Task: estimate the r2SCAN result for Au2CuInSn in P3m1 (-3% biaxial strain in the (11-20) plane).
Answer: average volume per atom 19.6 Å3/atom

Q: What does PBE give for trigonal Sn3Si in P3m1, No. 156 (biaxial ε∥ = -3%, (0001) plane)?
A: The relative change in the (0001) interplanar spacing is 1.913 %.

Task: estimate the LDA result for orthorhombic tantalum pentoxide in Pmm2, No. 25 (biaxial ε∥ = -1.6%, (001) plane).
Answer: effective mass of electrons 0.57 m0

Q: What does PBEsol give for rhombohedral GeSb2SeTe3 in R3m, No. 160 (+2.4% [0001] uniaxial strain, lateral dimensions fixed) (remark: doubtful)?
A: The average DOS within approximately ±0.2 eV of the Fermi level is 0.205 states/eV per atom.

Q: What does PBE give for monoclinic HfWN in Cm, No. 8?
A: The lattice parameter a is 5.337 Å, the cell parameter along the b axis is 9.217 Å, the lattice constant c is 4.986 Å, the density is 15.29 g/cc, the average nearest-neighbor distance is 2.131 Å and the β (conventional cell) is 90.01 °.

Q: What does HSE06 give for trigonal GaY2N3 in P3m1, No. 156?
A: The calculated lowest direct band-gap energy E_dir is 2.356 eV.

Q: What does HSE06@PBE give for cubic CsO4Cl in F-43m (+3.6% biaxial strain in the (111) plane)?
A: The calculated lowest direct band-gap energy E_dir is 7.091 eV.

Task: estimate the GLLB-SC result for monoclinic In6GaAlN8 in Pm, No. 6 (P = 12 GPa).
Answer: calculated energy band gap 0.93 eV